At the DFT-r2SCAN level, Zn6LaBa2 (P6/mmm, hexagonal) shows a quadrupole coupling size (La) of 53.3 MHz, a highest NQR line (La) of 11.4 MHz, a field gradient Vzz (Zn) of 8.08 ×10²¹ V/m², a field gradient's asymmetry (Zn) of 0.18, a quadrupole coupling size (Zn) of 23.8 MHz and a highest NQR line (Zn) of 7.11 MHz.